Computed values

Crystal	Space group	Case	Method	Remark	Result
Si-Si scission by HF2⁻(aq) (Si model cluster: Si(SiH3)2(OH)-SiH3)	-	2 extra explicit H2O, [etchant] = 1 M, associative pathway	PBE0-D3(BJ)/SMD//B3LYP-D4	this method missed its lab check	Gibbs energy of the reactant complex relative to the separated reactants (25 °C) 15.0 kJ/mol; Gibbs energy of the first transition state relative to the separated reactants (Si-F forms and 2 H transfers, 25 °C) 62.5 kJ/mol; Gibbs energy of the first intermediate relative to the separated reactants (adduct, 25 °C) 42.5 kJ/mol; Gibbs energy of the second transition state relative to the separated reactants (Si-Si breaks, 25 °C) 80.9 kJ/mol; Gibbs energy of the second intermediate relative to the separated reactants (with the bond broken and a new group on the center, 25 °C) 75.2 kJ/mol; Gibbs energy of the product complex relative to the separated reactants (25 °C) -60.9 kJ/mol
deposition of rhodium on Rh(111) by thermal ALD cycles of Rh(CF3COCHCOCF3)(CO)2/CH3CH(CH3)OH	-	doses: 10 Pa for 2 s then 100 Pa for 10 s, with 5 s purges, hfac: hexafluoroacetylacetonate	a mean-field microkinetic model on RPBE//rev-vdW-DF2 (worse than guessing on published processes)	this model missed its lab check; the model has no sink for the precursor's carbon, so any that stays limits growth; no growth of Rh; that may be false, as this functional puts deposition too far uphill	net Rh growth per cycle (200 °C) 0.00 atoms/nm²; net Rh growth per cycle (300 °C) 0.00 atoms/nm²; net Rh growth per cycle (400 °C) 0.00 atoms/nm²
SiGe	F-43m, No. 216	knocked-on silicon atom, primary knock-on atom with 4 bonds to Ge, given 20.6 eV of kinetic energy roughly 3° from [110], 38° from head-on with a bonded neighbor, aimed 0.2 Å wide of the Si atom 3.9 Å ahead, one 144-atom simulation at 0 K	r2SCAN molecular dynamics	-	kinetic energy of the struck atom (at 415.71 fs) 0.31 eV; kinetic energy of the struck atom (at 619.42 fs) 0.04 eV; kinetic energy of the struck atom (at 932.42 fs) 0.18 eV
sinoite (Si2N2O)	-	interstitial copper (Cu(i)) diffusion, path: the lowest for long-range travel along one line, charge +1	r²SCAN	not checked against measurements	migration barrier 0.25 eV; migration volume (positive if pressure raises the barrier) 6.7 Å³; slope of the migration barrier with tensile biaxial strain in the (001) plane -104 meV/%; slope of the migration barrier with tensile strain under uniaxial stress along [100] -10 meV/%
ABC-type thermal ALD of Ir on Ir(111) (A = IrCl3, B = O2, C = CH3OH)	-	doses: 10 Pa for 2 s then 100 Pa for 10 s then 100 Pa for 10 s, with 5 s purges	a mean-field microkinetic model on optB88-vdW//rev-vdW-DF2 (worse than guessing on published processes)	this model missed its lab check; unlimited, CVD-like growth from an endless supply of gas, with solid IrO2 favoured	net Ir growth per cycle (300 °C) 12 atoms/nm²
a-MgSiO3	-	reaction Si-O + H2O → Si-OH + H-O of one molecule with one Si-O bond, at one 1.71 Å bond picked for a low product, with the attacked Si bonded to 4 O, and the leaving O to 2 Si and 1 Mg at angles of 112° and 112° to the bond, with the molecule beside it, before it reacts	r2SCAN+rVV10	a learned potential made the glass; other bonds change too	distance from the attacked Si to the leaving O 1.70 Å; distance from the attacked Si to the molecule's O 3.51 Å; distance from the molecule's O to the transferred H 0.98 Å; distance from the leaving O to the transferred H 2.98 Å
amorphous SiO2 dried to 1.4 free OH per nm², with strained Si atoms exposed	-	reaction O-H* + SiHCl3 → O-SiHCl2* + HCl, at a gas pressure of 10 Pa, in a 1.45 nm² simulation cell	transition-state theory on rev-vdW-DF2//r2SCAN+rVV10	this method missed its lab check on sticking probabilities; a higher saddle may lie on the way; one patch of a glass that a learned potential made; the slab has a lower form; with estimated vibrations	log10 of the net rate per site in s⁻¹, ignoring competing reactions (150 °C) -6.0; log10 of the net rate per site in s⁻¹, ignoring competing reactions (250 °C) -4.9; log10 of the net rate per site in s⁻¹, ignoring competing reactions (350 °C) -4.2; log10 of the net rate per site in s⁻¹, ignoring competing reactions (450 °C) -3.6
gaseous SiMe3(nPr)	-	name: trimethyl(propyl)silane	ωB97X-D3(BJ)	-	zero-point energy 5.606 eV
low-k organosilicate glass (SiCOH) with a 1:1 CH3:Si ratio (Si22C22O33H66 supercell)	-	reaction Si-CH3 + HCl → Si-Cl + CH4 of one molecule with one Si-CH3 bond, for one 1.85 Å Si–C bond selected for low product energy, attacked Si coordinated by 2 O and 2 C, leaving C by 3 H and 1 Si, at 110°, 111° and 112° to the breaking bond	r2SCAN+rVV10	not checked against measurements; the glass is a bond-switching model	energy of the molecule beside the bond before it reacts (relative to the free gas and the empty glass) 0.01 eV
GaN(10-10), with one OH on each top Ga and one H on each top N	-	etch step *Ga + *OH + HF(g) + H2O(g) → *Ga-F + H2O(g) + H2O(g) (HF turning OH into H2O, with H2O as the proton's relay), 0.99 nm² cell	r2SCAN+rVV10	-	highest occupied level of the slab (before the step, relative to vacuum) -6.52 eV; lowest unoccupied level of the slab (before the step, relative to vacuum) -3.64 eV; change in the cell's outward dipole (at the transition state, from the surface before the step) 0.24 e Å
the reaction Mo(OH)Cl4* → MoCl4* + OH* on Mo(110)	-	-	r2SCAN+rVV10//rev-vdW-DF2	this method puts whole depositions too far uphill	reaction energy (each species adsorbed separately) -1.11 eV
cubic BAs	F-43m, No. 216	interstitial chromium atom, uncharged defects, concentration 1×10^20 cm^-3	PBEsol (partly with r2SCAN force constants) + T-matrix and Boltzmann transport	the same calculation in r2SCAN missed its lab check; from a small supercell, whose images affect the defect strongly	mean phonon-defect scattering rate (1.5 THz) 0.47 ns⁻¹; mean phonon-defect scattering rate (2 THz) 1.8 ns⁻¹; mean phonon-defect scattering rate (3 THz) 26 ns⁻¹; mean phonon-defect scattering rate (4 THz) 160 ns⁻¹; mean phonon-defect scattering rate (6 THz) 120 ns⁻¹; mean phonon-defect scattering rate (8 THz) 68 ns⁻¹
4H-SiC	P6_3mc, No. 186	gadolinium at the silicon position, Wyckoff site 2a, coordination number 4 with C ligands, mean distance 1.88 Å, each chemical potential equal to the energy per atom of the pure element	rev-vdW-DF2 with HSE06 band edges	not converged with the cell's size; the guest's 4f shell is frozen; not checked against measurements	formation energy with Fermi level in mid gap 4.01 eV; most stable charge with Fermi level in mid gap -1 e
t-phase Hf0.5Zr0.5O2 (P42/nmc) with 6.25% Ga (cation-site basis) and 1.56% compensating O vacancies (O-site basis)	-	on a (001) polar-phase template at -1% epitaxial strain, in its own energetically favored orientation, one Hf15Zr15Ga2O63 quasirandom configuration	r2SCAN+rVV10	not checked against measurements	shortest edge of the pseudocubic cell 4.977 Å; middle edge of the pseudocubic cell 5.076 Å; longest edge of the pseudocubic cell 5.191 Å
monoclinic HfO2(-111) hydroxylated to 2.3 bridged and 2.3 terminal OH groups/nm²	-	C atom (in C3H7Cl2Si; bonded to 2 H, C and Si) of reacted Si(nPr)Cl3 (split into C3H7Cl2Si (on Hf and O) and Cl (on Hf)), adsorbed at a surface density of 0.76 × 10¹⁴ per cm²	r2SCAN ΔSCF on r2SCAN+rVV10 geometries	not checked against measurements; other products may be lower	core-level C 1s binding-energy shift (relative to C bonded to 2 H, C and Si in gaseous Si(nPr)Cl3) -1.34 eV; initial-state part of the C 1s shift (relative to C bonded to 2 H, C and Si in gaseous Si(nPr)Cl3) -0.41 eV; final-state (screening) part of the C 1s shift (relative to C bonded to 2 H, C and Si in gaseous Si(nPr)Cl3) -0.93 eV
Mo3Si	Pm-3n	Si on Mo's site	PBEsol + dilute-defect thermodynamics with r2SCAN vibrations	not checked against measurements	log10 of the equilibrium concentration per lattice site at 400 °C (stoichiometric crystal) -11.9; log10 of the equilibrium concentration per lattice site at 400 °C (0.2 at.% excess Mo) -21.1; log10 of the equilibrium concentration per lattice site at 400 °C (0.2 at.% excess Si) -2.7
w-AlN	-	vanadium at the aluminum position, charge state +2, free-carrier scattering neglected, defect concentration 1 × 10²⁰ cm⁻³, directionally averaged	HSE06 (partly with r2SCAN force constants) + T-matrix and Boltzmann transport	the same calculation in r2SCAN missed its lab check on dopants that give free carriers; the defect's scattering is probably a little low	lattice thermal conductivity at 200 K 350 W/(m K); lattice thermal conductivity at 400 K 154 W/(m K); lattice thermal conductivity at 600 K 102 W/(m K)
InGaZnO4	P2/m, No. 10	complex formed by tin at the gallium position and a vacancy on the zinc sublattice, Ga and Zn ordered in rows, charge 0, spin 1/2, about C1 symmetry, nucleus: In with 6 O at 2.13 to 2.21 Å, 2.2 Å from the atom with the most spin	HSE06	this charge is never the stable one; the isotropic part lacks core polarization	isotropic ¹¹⁵In hyperfine coupling a -134 MHz; axial ¹¹⁵In hyperfine coupling b (A∥ = a + 2b) -0.96 MHz
gas-phase reaction Al(CH3CH(CH2)CH3)2Cp → Al(CH3CH(CH2)CH3)(CH3)Cp + CH3CHCH2	-	-	r2SCAN+rVV10//PBE0-D3(BJ)	not checked against measurements	reaction enthalpy at 298 K 83.1 kJ/mol
F-adsorbed TiN(100) (θ = 8.4 F/nm², initially adsorbate-free surface)	-	lateral cell area of 0.71 nm²	r2SCAN+rVV10	-	mean Bader charge before the modification (surface Ti bonded to 1 F of the added atoms) 1.84 e; mean Bader charge after the modification (surface Ti bonded to 1 F of the added atoms) 2.10 e; mean length of the intact back bonds to N before the modification (surface Ti bonded to 1 F of the added atoms) 2.092 Å; mean length of the intact back bonds to N after the modification (surface Ti bonded to 1 F of the added atoms) 2.167 Å
the reaction CH3O* → HCHO* + H* on Si-terminated NbSi2(10-12)	-	-	r2SCAN+rVV10//rev-vdW-DF2	the same calculation in rev-vdW-DF2 missed its lab check	activation barrier from the adsorbed reactant 1.51 eV
polar orthorhombic (Pca21) HfO2 with Gd on 6.25% of the cation sites, Ti on 3.12% of the cation sites and compensating vacancies on 1.56% of the O sites	-	stress-free, one quasi-random Hf29Gd2TiO63 cell, uniform polarization reversal with the polar and spacer layers swapping roles	r²SCAN	not checked against measurements	energy of the reversed state relative to the start, with the dopants left in place 7.2 meV per formula unit; spontaneous polarization (half the charge switched along c) 47.4 μC/cm²
Cu	Fm-3m, No. 225	cleavage along a (111) plane doped with Fe at Cu sites, Fe coverage 4.52 atoms nm⁻² or 1 per 4 primitive 1×1 cells, no net cell charge, cleavage through a 2.06 Å interlayer gap	r²SCAN	this method missed its lab check	change in the relaxed work of separation per Fe atom (its segregation energy from the crystal to the new surface, negative if it embrittles) 0.04 eV; relative change in the relaxed work of separation (from the pure crystal's) 0.9 %
amorphous InGaZnO_x (In/Ga/Zn molar ratio 2/2/1)	-	Zn atom (bonded to 5 O at 1.98 to 2.18 Å), defect-free quenched configuration #8	r²SCAN	such values missed their lab check; a learned potential made the glass	quadrupole coupling C_Q of ⁶⁷Zn -21.9 MHz; field-gradient asymmetry η 0.89